DFT results

Task: estimate the TASK result for a vacancy on the Ge site near the interface of SiO$_{2}$ and relaxed Si$_{0.25}$Ge$_{0.75}$ (001) (at a depth of 9.0 Å in the Si$_{0.25}$Ge$_{0.75}$ from interface 2, with 3 Ge + 1 Si as nearest neighbors) (remark: one site in one model; shallow levels aren't counted; a nearby site is lower; a lower state of another sort isn't counted).
Answer: stable charge with the Fermi level at the VBM of Si0.25Ge0.75 0.00 e and stable charge with the Fermi level at the CBM of Si0.25Ge0.75 -2 e